Computed values

trigonal Cr₆O (P3̄1m, trigonal) | GGA-PBEsol | softest optical mode frequency at q = 0 (negative if unstable): 111.9 cm⁻¹
SnGe7C4 (P3m1), +1% uniaxial strain along [11-20], other dimensions held | PET-MAD-S 1.6 (machine-learned potential) | softest optical mode frequency at q = 0 (negative if unstable): 51.45 cm⁻¹
cubic F₆FeLa (Fm3̄m, cubic), (110) biaxial strain, ε = -0.8% | PET-OMat-S (machine-learned potential) | softest optical mode frequency at q = 0 (negative if unstable): -33.77 cm⁻¹
rhombohedral Al₄AsGaSb₄ (R3m, rhombohedral) | r²SCAN | softest optical mode frequency at q = 0 (negative if unstable): 39.64 cm⁻¹
orthorhombic CrIrRu₅Ti (Amm2, orthorhombic), at 16 GPa | PET-OMat-S (machine-learned potential) | softest optical mode frequency at q = 0 (negative if unstable): 111.9 cm⁻¹
cubic HfIrMnRh (F4̄3m, cubic) | r²SCAN | softest optical mode frequency at q = 0 (negative if unstable): 153.6 cm⁻¹
CdSnO3 (Cmcm), on the lattice of SrSnO3 | HISS | softest optical mode frequency at q = 0 (negative if unstable): -36.75 cm⁻¹
hexagonal AlAsHNa (P6₃mc, hexagonal), with the lattice vectors of NaAlPH | HSE06 | softest optical mode frequency at q = 0 (negative if unstable): 64.56 cm⁻¹
orthorhombic S₂SeY₂ (Immm, orthorhombic), with the lattice vectors of Sc₂S₂Se | GGA-PBEsol | softest optical mode frequency at q = 0 (negative if unstable): 26.41 cm⁻¹ | relative permittivity εr (electronic contribution, averaged over directions): 8.643 | polarization-averaged long-wavelength refractive index: 2.940
tetragonal BaGe₃Pd (I4mm, tetragonal), -3% [110] uniaxial strain, lateral dimensions fixed | r²SCAN | softest optical mode frequency at q = 0 (negative if unstable): 99.95 cm⁻¹
RbMgInBr6 (P312) | r²SCAN | softest optical mode frequency at q = 0 (negative if unstable): 43.98 cm⁻¹ | relative permittivity εr (electronic contribution, averaged over directions): 2.911 | polarization-averaged long-wavelength refractive index: 1.706 | Δn (ne − no): -0.127
trigonal C₆Mo₃Si₂Ti (P3m1, trigonal), uniaxially strained by +0.75% along [0001] | r²SCAN | softest optical mode frequency at q = 0 (negative if unstable): 49.60 cm⁻¹
tetragonal As₂BaLiSc (I4̄m2, tetragonal) | GGA-PBEsol | softest optical mode frequency at q = 0 (negative if unstable): 67.49 cm⁻¹
wurtzite OZn (P6₃mc, hexagonal), +4.5% shear deformation between [11̄00] and [112̄0] | HSE06 | softest optical mode frequency at q = 0 (negative if unstable): 96.45 cm⁻¹
monoclinic F₄H₂Hg (C2/m, monoclinic) | HSE06+D3 | softest optical mode frequency at q = 0 (negative if unstable): 81.81 cm⁻¹
monoclinic La₂S₃ (C2/m, monoclinic) | GGA-PBEsol | softest optical mode frequency at q = 0 (negative if unstable): 48.42 cm⁻¹
tetragonal FeNiPt₂ (P4/mmm, tetragonal) | r²SCAN | softest optical mode frequency at q = 0 (negative if unstable): 103.2 cm⁻¹
Ti2VC2Si (P-6m2) | GGA-PBEsol | softest optical mode frequency at q = 0 (negative if unstable): 100.8 cm⁻¹ | basal-plane resistivity due to electron-phonon scattering at room temperature: 36.22 μΩ cm | c-axis ρe-ph at room temperature: 43.13 μΩ cm | e-ph coupling constant: 0.383 | electron MFP at room temperature: 4.950 nm
tetragonal InLuOSe₂ (P4/nmm, tetragonal), with the lattice vectors of LaInOSe₂ | r²SCAN | softest optical mode frequency at q = 0 (negative if unstable): -50.88 cm⁻¹
tetragonal NbRu₆Si₄W (I4/mmm, tetragonal), at 4 GPa | GGA-PBEsol | softest optical mode frequency at q = 0 (negative if unstable): 74.90 cm⁻¹
tetragonal Cl₈HfTh (I4̄m2, tetragonal) | r²SCAN | softest optical mode frequency at q = 0 (negative if unstable): 33.26 cm⁻¹
trigonal Pt₂RhSn₂ (P3̄m1, trigonal), with the lattice vectors of RhPt₂Ga₂ | r²SCAN | softest optical mode frequency at q = 0 (negative if unstable): 89.55 cm⁻¹
tetragonal IrTi₂ (I4/mmm, tetragonal) | GGA-PBEsol | softest optical mode frequency at q = 0 (negative if unstable): 177.4 cm⁻¹
D022 VAl3 (I4/mmm), +6.75% shear strain between [100] and [001] | r²SCAN | softest optical mode frequency at q = 0 (negative if unstable): 224.6 cm⁻¹